According to r²SCAN, the Cu–Te complex (Cu$_{\mathrm{Ga}}$–Te$_{\mathrm{As}}$) in zinc-blende GaAs in F-43m, no. 216 (charge -1, atom: As with 1 Cu at 2.34 Å and 3 Ga at 2.42 Å, 2.3 Å from the defect) has a ground-state partial charge on arsenic from Bader analysis of -0.60 e and a Bader charge difference Δq of As (defective minus pristine crystal) of 0.07 e.